Calculated properties

Q: What does GGA-PBE give for CPbY<sub>3</sub> in Pm-3m, #221?
A: The calculated energy gap is 0.00 eV.

Q: What does HSEsol give for BrClSn in Pnma, #62?
A: The calculated energy gap is 3.45 eV.

Task: estimate the r2SCAN+U+rVV10 result for Ca<sub>3</sub>H<sub>5</sub>MnO<sub>7</sub> in P-1, #2.
Answer: calculated energy gap 1.26 eV

Q: What does HSE give for Ca<sub>2</sub>NbO<sub>6</sub>Rh in P2<sub>1</sub>/m, #11?
A: The calculated energy gap is 2.04 eV.

Q: What does DD-r2SCANH with spin-orbit coupling give for BiOI in R-3m?
A: The calculated energy gap is 1.95 eV.
When BiOI (P4/nmm) is measured, the band gap is 1.78 eV (p-type).

Q: What does HSE give for Br<sub>3</sub>HgY in P-3, #147?
A: The calculated energy gap is 1.69 eV.

Q: What does HSE give for AuO<sub>6</sub>Pb<sub>2</sub>Re in P-1, #2?
A: The calculated energy gap is 3.13 eV.

Task: estimate the HSE result for KC4N3 in P-6m2.
Answer: calculated energy gap 2.67 eV